At the RPBE on r²SCAN geometries level, dissolved Hf in tetragonal tungsten silicide (WSi2) (I4/mmm, tetragonal) (chemical potentials bounded by the elemental phases or spontaneous vacancy formation, competing compounds not considered) (remark: the same calculation in r2SCAN missed its lab check; may not be converged with the cell's size; this route is in doubt) shows a W-rich equilibrium activation enthalpy of diffusion via V_W, with its most stable site as the zero of energy of 9.19 eV and an activation energy for W-vacancy-mediated diffusion at equilibrium under Si-rich conditions, referenced to the most stable site of 8.28 eV.